bare TiN(100), inhibitor layer of methanesulfonic acid (bound by MeSO3H → CH3SO3* + ½ H2), 1.78 nm² cell / optB88-vdW//r²SCAN+rVV10 (remark: r2SCAN+rVV10 missed its lab check on layers' densities and losses; its electronic state is in doubt) / differential reaction energy per molecule between coverages of 5.6 and 6.2 nm⁻² 3.41 eV
bare (110)-oriented molybdenum surface, ordered monolayer of the alcohol C12H26O (R-OH → RO* + ½ H2, R = dodecyl) / BEEF-vdW on rev-vdW-DF2 geometries (remark: not checked against measurements; a small difference, which magnifies errors) / ΔE per added molecule (3.58 → 4.09 molecules/nm², ΔE < 0 favorable) -2.0 eV / ΔE per added molecule (4.09 → 4.77 molecules/nm², ΔE < 0 favorable) -1.7 eV
bare (111)-oriented gold surface, ordered monolayer of the thiol C18H38S (R-SH → RS* + ½ H2, R = octadecyl) / optB88-vdW on rev-vdW-DF2 geometries (remark: not checked against measurements; without the metal adatoms that real thiolates bind; without the herringbone reconstruction; a small difference, which magnifies errors) / ΔE per added molecule (3.92 → 4.58 molecules/nm², ΔE < 0 favorable) -2.8 eV / ΔE per added molecule (4.58 → 5.49 molecules/nm², ΔE < 0 favorable) -1.8 eV
Ru (0001), bare, inhibitor layer of butylphosphonic acid (bound by BuPO3H2 → PC4H10O3* + ½ H2), surface cell area 1.57 nm² / rev-vdW-DF2//r²SCAN+rVV10 (remark: r2SCAN+rVV10 missed its lab check on layers' densities and losses) / differential reaction energy per molecule between coverages of 0 and 0.6 nm⁻² -1.89 eV / differential reaction energy per molecule between coverages of 0.6 and 1.3 nm⁻² -2.52 eV / differential reaction energy per molecule between coverages of 1.3 and 1.9 nm⁻² -2.36 eV / differential reaction energy per molecule between coverages of 1.9 and 2.5 nm⁻² -1.95 eV / differential reaction energy per molecule between coverages of 2.5 and 3.2 nm⁻² -2.23 eV / differential reaction energy per molecule between coverages of 3.2 and 3.8 nm⁻² -2.28 eV
bare Cu(100), ordered monolayer of the thiol C11H24S (R-SH → RS* + ½ H2, R = undecyl) / r²SCAN+rVV10 on rev-vdW-DF2 geometries (remark: not checked against measurements; without the metal adatoms that real thiolates bind; a small difference, which magnifies errors) / ΔE per added molecule (3.94 → 4.51 molecules/nm², ΔE < 0 favorable) -2.2 eV / ΔE per added molecule (4.51 → 5.26 molecules/nm², ΔE < 0 favorable) -2.6 eV
clean monoclinic HfO2(001), ordered monolayer of the thiol C18H38S (R-SH → RS* + H*, R = octadecyl, H* on a surface anion) / optB88-vdW on rev-vdW-DF2 geometries (remark: not checked against measurements; a small difference, which magnifies errors; at one density or more, includes a rearrangement of the surface) / ΔE per added molecule (2.53 → 3.79 molecules/nm², ΔE < 0 favorable) -3.7 eV
OH-terminated amorphous Al2O3 (7.2 OH nm⁻²), inhibitor layer of ethanol (bound by EtOH + OH* → C2H5O* + H2O), surface cell area 1.11 nm² / rev-vdW-DF2//r²SCAN+rVV10 (remark: r2SCAN+rVV10 missed its lab check on layers' densities and losses; one patch of a glass that a learned potential made; the slab has a lower form) / differential reaction energy per molecule between coverages of 0 and 0.9 nm⁻² -0.21 eV / differential reaction energy per molecule between coverages of 0.9 and 1.8 nm⁻² -0.14 eV / differential reaction energy per molecule between coverages of 1.8 and 2.7 nm⁻² -0.13 eV / differential reaction energy per molecule between coverages of 2.7 and 3.6 nm⁻² -0.16 eV / differential reaction energy per molecule between coverages of 3.6 and 4.5 nm⁻² 0.09 eV / differential reaction energy per molecule between coverages of 4.5 and 5.4 nm⁻² 0.25 eV
OH-terminated amorphous SiO2 (4.1 OH nm⁻²), inhibitor layer of butylamine (bound by BuNH2 + OH* → C4H10N* + H2O), surface cell area 1.45 nm² / ωB97M-V//r²SCAN+rVV10 (remark: r2SCAN+rVV10 missed its lab check on layers' densities and losses; one patch of a glass that a learned potential made; the slab has a lower form; this layer may not form) / differential reaction energy per molecule between coverages of 0 and 0.7 nm⁻² -0.04 eV / differential reaction energy per molecule between coverages of 0.7 and 1.4 nm⁻² 0.12 eV / differential reaction energy per molecule between coverages of 1.4 and 2.1 nm⁻² 0.15 eV / differential reaction energy per molecule between coverages of 2.1 and 2.8 nm⁻² 0.09 eV
amorphous InGaZnO4 with 6.9 OH per nm², inhibitor layer of butanethiol (bound by BuSH + OH* → C4H9S* + H2O), 1.16 nm² cell / rev-vdW-DF2//r²SCAN+rVV10 (remark: r2SCAN+rVV10 missed its lab check on layers' densities and losses; one patch of a glass that a learned potential made; the slab has a lower form) / differential reaction energy per molecule between coverages of 0 and 0.9 nm⁻² -0.75 eV / differential reaction energy per molecule between coverages of 0.9 and 1.7 nm⁻² -0.55 eV / differential reaction energy per molecule between coverages of 1.7 and 2.6 nm⁻² -0.56 eV / differential reaction energy per molecule between coverages of 2.6 and 3.4 nm⁻² -0.56 eV / differential reaction energy per molecule between coverages of 3.4 and 4.3 nm⁻² -0.33 eV / differential reaction energy per molecule between coverages of 4.3 and 5.2 nm⁻² -0.12 eV
amorphous Si3N4 with 4.3×10¹⁴ cm⁻² NH2 and 4.3×10¹⁴ cm⁻² NH, inhibitor layer of butylamine (bound by BuNH2 → C4H11N*), surface cell area 1.16 nm² / r²SCAN+rVV10 (remark: this method missed its lab check on layers' densities and losses; another form might fill its gaps; one patch of a glass that a learned potential made; sensitive to the site; the slab has a lower form) / differential reaction energy per molecule between coverages of 0.9 and 1.7 nm⁻² -0.66 eV / differential reaction energy per molecule between coverages of 1.7 and 2.6 nm⁻² 0.39 eV
hydroxylated ZrO2(-111) in the monoclinic phase, with 4.5 bridging OH/nm², inhibitor layer of butanethiol (bound by BuSH + OH* → C4H9S* + H2O), surface cell area 1.33 nm² / optB88-vdW//r²SCAN+rVV10 (remark: r2SCAN+rVV10 missed its lab check on layers' densities and losses) / differential reaction energy per molecule between coverages of 0 and 0.8 nm⁻² -0.41 eV / differential reaction energy per molecule between coverages of 0.8 and 1.5 nm⁻² -0.41 eV / differential reaction energy per molecule between coverages of 1.5 and 2.3 nm⁻² -0.46 eV / differential reaction energy per molecule between coverages of 2.3 and 3 nm⁻² -0.07 eV / differential reaction energy per molecule between coverages of 3 and 3.8 nm⁻² 0.17 eV
bare (0001)-oriented cobalt surface, ordered monolayer of the phosphonic acid C12H27O3P (R-PO(OH)2 → RPO3H* + ½ H2, R = dodecyl) / rev-vdW-DF2 (remark: not checked against measurements; a small difference, which magnifies errors) / ΔE per added molecule (3.17 → 3.81 molecules/nm², ΔE < 0 favorable) -2.3 eV / ΔE per added molecule (3.81 → 4.76 molecules/nm², ΔE < 0 favorable) -2.5 eV
unmodified Cu2O (111) surface, ordered monolayer of the amine C10H6F17N (R-NH2 → RNH2*, R = 1H,1H,2H,2H-perfluorodecyl) / optB88-vdW on rev-vdW-DF2 geometries (remark: not checked against measurements; a non-stoichiometric surface may be more stable; a small difference, which magnifies errors; at one density or more, includes a rearrangement of the surface) / ΔE per added molecule (2.15 → 3.23 molecules/nm², ΔE < 0 favorable) -3.0 eV
amorphous MoO3 with 4.1 OH per nm² (a model of molybdenum's native oxide), inhibitor layer of butanal (bound by butanal → C4H8O*), 1.46 nm² cell / HSE06-D3(BJ)//r²SCAN+rVV10 (remark: r2SCAN+rVV10 missed its lab check on layers' densities and losses; one patch of a glass that a learned potential made; some protons have moved; this layer may not form) / differential reaction energy per molecule between coverages of 0 and 0.7 nm⁻² -0.75 eV / differential reaction energy per molecule between coverages of 0.7 and 1.4 nm⁻² -0.86 eV / differential reaction energy per molecule between coverages of 1.4 and 2 nm⁻² -0.74 eV / differential reaction energy per molecule between coverages of 2 and 2.7 nm⁻² -0.37 eV / differential reaction energy per molecule between coverages of 2.7 and 3.4 nm⁻² -0.64 eV / differential reaction energy per molecule between coverages of 3.4 and 4.1 nm⁻² -0.18 eV
bare W(110), inhibitor layer of methanethiol (bound by MeSH → CH3S* + ½ H2), 1.48 nm² cell / rev-vdW-DF2//r²SCAN+rVV10 (remark: r2SCAN+rVV10 missed its lab check on layers' densities and losses; its electronic state is in doubt) / differential reaction energy per molecule between coverages of 0 and 0.7 nm⁻² -2.37 eV / differential reaction energy per molecule between coverages of 0.7 and 1.3 nm⁻² -2.34 eV / differential reaction energy per molecule between coverages of 1.3 and 2 nm⁻² -2.33 eV / differential reaction energy per molecule between coverages of 2 and 2.7 nm⁻² -2.31 eV / differential reaction energy per molecule between coverages of 2.7 and 4 nm⁻² -2.24 eV / differential reaction energy per molecule between coverages of 4 and 4.7 nm⁻² -1.99 eV
bare (110)-oriented tantalum surface, ordered monolayer of the phosphonic acid C6H7O3P (R-PO(OH)2 → RPO3H* + ½ H2, R = phenyl) / r²SCAN+rVV10 on rev-vdW-DF2 geometries (remark: not checked against measurements; a small difference, which magnifies errors; at one density or more, a proton has passed between the heads, so the equation gives their average form) / ΔE per added molecule (4.35 → 5.21 molecules/nm², ΔE < 0 favorable) -2.6 eV
bare monoclinic WO3(001), ordered monolayer of the amine C4H11N (R-NH2 → RNH2*, R = butyl) / rev-vdW-DF2 (remark: not checked against measurements; a small difference, which magnifies errors) / ΔE per added molecule (1.84 → 3.69 molecules/nm², ΔE < 0 favorable) -1.9 eV
clean TiO2 anatase (101), ordered monolayer of the alcohol C4H10O (R-OH → RO* + H*, R = butyl, H* on a surface anion) / optB88-vdW on rev-vdW-DF2 geometries (remark: not checked against measurements; a small difference, which magnifies errors; at one density or more, protons moved, so the layer isn't quite the equation's product) / ΔE per added molecule (2.58 → 3.45 molecules/nm², ΔE < 0 favorable) -1.4 eV / ΔE per added molecule (3.45 → 5.17 molecules/nm², ΔE < 0 favorable) -1.2 eV
bare WC(0001), ending in W, inhibitor layer of aniline (bound by aniline → C6H6N* + ½ H2), surface cell area 0.88 nm² / RPBE//r²SCAN+rVV10 (remark: r2SCAN+rVV10 missed its lab check on layers' densities and losses; another form of the layer is likelier) / differential reaction energy per molecule between coverages of 0 and 1.1 nm⁻² -0.23 eV / differential reaction energy per molecule between coverages of 1.1 and 2.3 nm⁻² 0.25 eV / differential reaction energy per molecule between coverages of 2.3 and 3.4 nm⁻² 1.58 eV / differential reaction energy per molecule between coverages of 3.4 and 4.6 nm⁻² 2.71 eV
Si(100)-(2×1), with one OH and one H on each dimer, and every OH on the same side of the row, inhibitor layer of (dimethylamino)trimethylsilane (bound by SiMe3(NMe2) + H* → SiC3H9* + C2H7N), 1.18 nm² cell / r²SCAN+rVV10 (remark: this method missed its lab check on layers' densities and losses) / differential reaction energy per molecule between coverages of 0 and 0.8 nm⁻² -0.95 eV / differential reaction energy per molecule between coverages of 0.8 and 1.7 nm⁻² -1.02 eV / differential reaction energy per molecule between coverages of 1.7 and 2.5 nm⁻² -0.76 eV / differential reaction energy per molecule between coverages of 2.5 and 3.4 nm⁻² -0.82 eV